Simulation summary

With r2SCAN+rVV10, we obtain for ScGe2SbSe2S3 (Cm) (remark: doubtful: the cell and its end members may not have kept one structure) a ScGe2SbSe5–ScGe2SbS5 mixing energy (Cm endmembers as reference) of 5.708 meV atom⁻¹. With PBEsol, we obtain for ScGe2SbSeS4 (Cm) (remark: doubtful: the cell and its end members may not have kept one structure) a ScGe2SbSe5–ScGe2SbS5 mixing energy (Cm endmembers as reference) of 6.929 meV atom⁻¹.